When CaIrIn4 (space group Pmma) is calculated with r2SCAN, the incompressibility is 73 GPa.